First-principles data

## reaction HF* → F* + H* on Si-terminated tetragonal MoSi2(112) precovered with 14.5 F per nm², surface cell area 1.24 nm²
harmonic transition-state theory on rev-vdW-DF2 results
remark: this method missed its lab check on clean surfaces' barriers; the layer has a lower arrangement that the search missed; the surface itself rearranges; the layer rearranges into a higher form than its reference, and a lower one may exist; may include a further rebuilding of the surface
log10 of the reaction probability per collision from the gas (300 °C, if the layer doesn't block it): -7.8

## the reaction MoH2Cp2* → MoH2(cyclo[CCHCHCHCH])(Cp)* + H* on Mo(110) precovered with 11.4 NH per nm², 1.75 nm² cell
harmonic transition-state theory on rev-vdW-DF2 results
remark: this method missed its lab check on clean surfaces' barriers; the layer rearranges into a higher form than its reference, and a lower one may exist; the barrier may be too low, as DFT didn't follow the whole path; may be too fast, as any rise to the separated fragments isn't counted
log10 of the reaction probability per collision from the gas (300 °C, if the layer doesn't block it): -10.0

## reaction Ru(cymene)(chd)* → Ru(cyclo[CH2CHCHCHCHCH])(cymene)* + H* on Ru(0001) precovered with 10.1 H per nm², 1.59 nm² cell, chd: 1,3-cyclohexadiene, cymene: p-cymene
harmonic transition-state theory on r²SCAN+rVV10//rev-vdW-DF2 results
remark: the same calculation in rev-vdW-DF2 missed its lab check on clean surfaces' barriers; the search may have missed a lower arrangement of the layer; any barrier to entering the layer is left out; may be too fast, as any rise to the separated fragments isn't counted
log10 of the reaction probability per collision from the gas (300 °C, if the layer doesn't block it): 0.0

## the reaction N2H4* → 2 NH2* on Rh(111) precovered with 4.0 Cl per nm², 1.01 nm² cell
harmonic transition-state theory on optB88-vdW//rev-vdW-DF2 results
remark: the same calculation in rev-vdW-DF2 missed its lab check on clean surfaces' barriers; any barrier to entering the layer is left out
log10 of the reaction probability per collision from the gas (300 °C, if the layer doesn't block it): 0.0

## N2H4(ads) → NH2NH(ads) + H(ads) on Ir(111) at a NH precoverage of 3.9 nm⁻², surface cell area 1.03 nm²
harmonic transition-state theory on rev-vdW-DF2 results
remark: this method missed its lab check on clean surfaces' barriers; the layer has a lower arrangement that the search missed; the search may have missed a lower arrangement of the layer; any barrier to entering the layer is left out
log10 of the reaction probability per collision from the gas (300 °C, if the layer doesn't block it): 0.0

## the reaction AlH3(N(CH3)3)* → AlH2(N(CH3)3)* + H* on Al-terminated θ-CuAl2(001) precovered with 8.2 Cl per nm², 1.46 nm² cell
harmonic transition-state theory on optB88-vdW//rev-vdW-DF2 results
remark: the same calculation in rev-vdW-DF2 missed its lab check on clean surfaces' barriers; the saddle has no imaginary mode on a rigid slab; the surface itself rearranges; the layer rearranges into a higher form than its reference, and a lower one may exist; any barrier to entering the layer is left out; may be too fast, as any rise to the separated fragments isn't counted
log10 of the reaction probability per collision from the gas (300 °C, if the layer doesn't block it): 0.0

## the reaction CH2NH* → CHNH* + H* on Si/Ti-terminated Ti5Si3(0001)
harmonic transition-state theory on RPBE//rev-vdW-DF2 results
remark: the program warned about an electronic state
log10 of the reaction probability per collision from the gas (300 °C): 0.0

## the reaction SiCl2I2* → SiClI2* + Cl* on Si-terminated PtSi(011) (axes b < a < c)
harmonic transition-state theory on RPBE//rev-vdW-DF2 results
remark: further bonds break past the saddle
log10 of the reaction probability per collision from the gas (300 °C): -12.0